Simulation summary

Formula	Symmetry	Functional	Result
magnesium phosphide	P-3m1	r²SCAN shifted to the HSE06 gap	ordinary refractive index at 589 nm 3.09; refractive index at 589 nm for light polarized along c 3.27
rubidium sodium cerium bromide (RbNaCeBr6)	P-31c	r²SCAN+rVV10	principal component of the electric field gradient at the rubidium site 0.20 ×10²¹ V/m²; Rb quadrupolar asymmetry parameter η_Q 0.00; magnitude of the Rb quadrupole coupling constant 0.661 MHz; highest Rb NQR frequency 0.331 MHz; principal component of the electric field gradient at the sodium site 0.03 ×10²¹ V/m²; Na quadrupolar asymmetry parameter η_Q 0.00
scandium hafnium rhodium germanide (Sc2HfRh3Ge3)	Amm2	DFT (r2SCAN)	DOS at the Fermi level (SOC included) 0.47 per eV per atom
Rb8I5Br3	R-3m	r²SCAN+rVV10	average Rb Bader charge 0.83 e; average I Bader charge -0.82 e; average Br Bader charge -0.85 e
ZrTiO4	I41md	DFT (r2SCAN)	atomic volume 12 Å³ per atom
Na2InSbSe4	P2/m	hybrid DFT (HSE06)	calculated energy band gap 0.9 eV
Li2CuUSe4	P2/m	DFT (r2SCAN)	atomic volume 21 Å³ per atom
C15H15FN4O2S2	P-1	r²SCAN+rVV10	average C Bader charge 0.38 e; average H Bader charge 0.08 e; average O Bader charge -1.14 e; average N Bader charge -1.03 e; average S Bader charge 0.09 e; average F Bader charge -0.69 e